(100)-oriented UCoP2 surface [P4/nmm, No. 129], 7.3-Å-thick slab; BEEF-vdW; net magnetic moment μ: 0.38 μB/atom
Er3GaO [Pm-3m, No. 221]; r2SCAN; net magnetic moment μ: 1.59 μB/atom
MnAu3, film, in (100) orientation,, ≈8-Å-thick layer; PBEsol; net magnetic moment μ: 1.07 μB/atom
(010)-oriented Co3PdNi6 surface [P21/m, No. 11], 7.0-Å-thick slab; AM05; net magnetic moment μ: 0.99 μB/atom
(101)-oriented Ta5Fe surface [P4/mmm, No. 123], 9.1-Å-thick slab; r2SCAN+rVV10; net magnetic moment μ: 0.15 μB/atom
V2Fe3Si [P63/mmc]; LDA; net magnetic moment μ: 0.69 μB/atom
CoPt2Ni3 [Cm], (010) surface, 7.9 Å film; HSE06; net magnetic moment μ: 0.96 μB/atom
Hf2IrCo2, film, in (100) orientation,, about 10 Å thick, orientation given in the ordered crystal's axes, with iron in place of the outermost cobalt; HSEsol; net magnetic moment μ: 0.60 μB/atom
molybdenum(IV) oxide (MoO2) [Fm-3m, No. 225]; LDA; net magnetic moment μ: 0.00 μB/atom
(100)-oriented HfCo4As2 surface [P42/mnm, No. 136], 7.0-Å-thick slab; HSE06; net magnetic moment μ: 1.00 μB/atom
VCrMnSi [F-43m, No. 216]; r2SCAN (remark: doubtful); net magnetic moment μ: 0.50 μB/atom
(001)-oriented WCo8 surface [I4/mmm, No. 139], 7.0-Å-thick slab; PBEsol; net magnetic moment μ: 1.10 μB/atom
AmP [Fm-3m], (001) surface, 16.8 Å film; LDA; net magnetic moment μ: 3.00 μB/atom
K2IrCl2Br4 [C2/m, No. 12]; vdW-DF-cx; net magnetic moment μ: 0.00 μB/atom
Fe3AlGe, film, in (10-11) orientation,, about 8 Å thick, orientation given in the ordered crystal's axes, with gallium in place of the outermost aluminum; r2SCAN; net magnetic moment μ: 1.41 μB/atom
(101)-oriented Co3PdNi2 surface [P4/mmm, No. 123], 7.3-Å-thick slab; PBEsol; net magnetic moment μ: 1.19 μB/atom
(110)-oriented Sc5CoAg4 surface [P4/mmm, No. 123], 9.2-Å-thick slab; HSE06; net magnetic moment μ: 0.05 μB/atom
Rb4IrO4 [C2/m], (010) surface, 12.9 Å film; PBEsol (remark: doubtful: two programs disagree under PBEsol); net magnetic moment μ: 0.31 μB/atom
WCo [R-3m], (11-20) surface, 8.0 Å film; MS0; net magnetic moment μ: 0.73 μB/atom
MnSn [P6/mmm, No. 191]; PBEsol+SOC; net magnetic moment μ: 1.12 μB/atom
(110)-oriented Fe5Al4Si surface [P4/mmm, No. 123], 4.0-Å-thick slab; vdW-DF2; net magnetic moment μ: 0.82 μB/atom
(100)-oriented LiSr2RuO6 surface [I4/m, No. 87], 5.4-Å-thick slab; PBEsol; net magnetic moment μ: 0.10 μB/atom
(100)-oriented D022 vanadium trialuminide surface, 5.6-Å-thick slab; r2SCAN; net magnetic moment μ: 0.21 μB/atom
HfTiCrIr [I4/mmm, No. 139]; PBEsol+SOC; net magnetic moment μ: 0.19 μB/atom